monoclinic Ag₅Al₃ in Cm, neutral v_Ag defect (site 1 of 4), supercell of 32 atoms; r²SCAN; density of states within about 0.4 eV of the Fermi level 0.247 states/eV per atom
tetragonal TiNb₂Ge₂ in P4/mbm, neutral v_Ti defect, supercell of 30 atoms; LDA; density of states within about 0.4 eV of the Fermi level 0.501 states/eV per atom
tetragonal CaRuRhC₂ in I-4m2, Mn_Ru defect, substitution level 1/5; r2SCAN-L; density of states within about 0.4 eV of the Fermi level 0.376 states/eV per atom
Ti3NiGe2Si2 in Pm; r2SCAN-L; density of states within about 0.4 eV of the Fermi level 0.595 states/eV per atom
B2 VRu in Pm-3m; LDA; density of states within about 0.4 eV of the Fermi level 1.672 states/eV per atom
tetragonal TiNb₂TaC₄ in P4/mmm, Mo_Ta defect, substitution level 1/4; HSE06; density of states within about 0.4 eV of the Fermi level 0.294 states/eV per atom
Ti6BP2 in P-62m; LDA; density of states within about 0.4 eV of the Fermi level 0.511 states/eV per atom
Sr3Au4Cu2 in C2/m, neutral O interstitial, 27-atom cell; HSE06; density of states within about 0.4 eV of the Fermi level 0.283 states/eV per atom
triclinic Ti₂CoIn in P-1, Fe_Co defect, substitution level 1/6; r2SCAN+rVV10 (remark: doubtful: the average over energy may be far from the value at the Fermi level itself, and can even change the other way); density of states within about 0.4 eV of the Fermi level 0.784 states/eV per atom
hexagonal BaSi₂ (barium disilicide) in P6/mmm; HSE06; density of states within about 0.4 eV of the Fermi level 0.442 states/eV per atom
beta-molybdenum diboride in R-3m, Pd_Mo defect, x_Pd = 7.14%; TM; density of states within about 0.4 eV of the Fermi level 0.265 states/eV per atom
tetragonal HfRh₄Zn₂Al in P4/mmm, In_Al defect, substitution level 1/4; HSE06; density of states within about 0.4 eV of the Fermi level 0.186 states/eV per atom